{"compound": "the reaction CF4* → CF3* + F* on Rh(100)", "method": "rev-vdW-DF2", "remark": "not checked against measurements", "energy change of the surface reaction, each species adsorbed on its own [eV]": -0.43}
{"compound": "*BHOC(CF3)(CHC(CF3)(O)) dissociation to *hfac + *BH on Ir(100)", "system": "hfac: hexafluoroacetylacetonate", "method": "optB88-vdW//rev-vdW-DF2", "remark": "not checked against measurements", "energy change of the surface reaction, each species adsorbed on its own [eV]": -0.29}